First-principles data

GGA-PBE gives AsIn3P2 (space group P3m1, No. 156) a computed E_gap (HOMO-LUMO) of 0.000 eV.
HSE gives a neutral missing Si atom (site 4 of 4) in C5PbSi4 (space group R3m, No. 160) (30-atom simulation cell) (remark: doubtful: the step to a band edge, which was taken from another method's bands, may not hold here) a computed E_gap (HOMO-LUMO) of 0.000 eV.
HSE06@PBE gives germanium monosulfide (space group R3m, No. 160) a computed E_gap (HOMO-LUMO) of 0.022 eV.
rev-vdW-DF2 predicts that a neutral missing Mo atom in hexagonal molybdenum ditelluride (biaxial ε∥ = +1% on (0001), 24 atoms/cell) has a computed E_gap (HOMO-LUMO) of 0.000 eV.
PBEsol0 predicts that a vanadium atom occupying a Sn lattice site (site 2 of 2) in tin carbide (space group P63mc, No. 186) (6.25% V doping, +0.8% biaxial strain in the (0001) plane) has a computed E_gap (HOMO-LUMO) of 0.000 eV, a net μ_spin per cell of 1 μB and a maximum local spin moment of 0.887 μB.
LDA predicts that a Sb atom occupying a Te lattice site (site 2 of 2) in Mo2SSe2Te (space group P3m1, No. 156) (sublattice concentration 1/6) has a computed E_gap (HOMO-LUMO) of 0.000 eV.
LDA predicts that a neutral F interstitial in Mo2SSe3 (space group P3m1) (24-atom cell) has a computed E_gap (HOMO-LUMO) of 0.000 eV.
GGA-PBE gives a neutral missing Al atom in AlIn3P3Sb (space group Amm2, No. 38) (32-atom simulation cell) a computed E_gap (HOMO-LUMO) of 0.000 eV.
r²SCAN predicts that a Bi atom occupying a Se lattice site (site 2 of 4) in ordered CdS0.5Se0.5 (space group Pm, No. 6) (sublattice concentration 1/8) has a computed E_gap (HOMO-LUMO) of 0.000 eV.
GGA-PBEsol predicts that a neutral missing In atom (site 1 of 2) in AlIn2Sb3 (space group P3m1, No. 156) (24-atom simulation cell) has a computed E_gap (HOMO-LUMO) of 0.000 eV.
r²SCAN0 predicts that a neutral missing Al atom (site 3 of 3) in Al3N8Ta3 (space group Pm, No. 6) (42-atom simulation cell) has a computed E_gap (HOMO-LUMO) of 1.752 eV, a net μ_spin per cell of 3 μB and a maximum local spin moment of 0.574 μB.
GGA-PBE gives Ni substituting for Cu in chalcopyrite CuGaSe2 (space group I-42d) (1 in 8) a computed E_gap (HOMO-LUMO) of 0.000 eV.